An O atom (bonded to 1 In and 2 Ga; 2.45 Å from the defect) at an O vacancy holding one H (charge -1; as H on metal; the missing O was bonded to 3 In and 1 Ga; nearest metals Ga at 1.5 Å, Zn at 1.9 Å, Ga at 2.2 Å, Zn at 3.2 Å and Ga at 3.3 Å) in amorphous InGaZnO4 was studied in LAK on r2SCAN geometries (remark: such values missed their lab check; a learned potential made the glass; metals trap two of the electrons, and in HSE06 such forms are almost never as stable as charge +1), where its ¹⁷O QCC (C_Q) equals 5.86 MHz.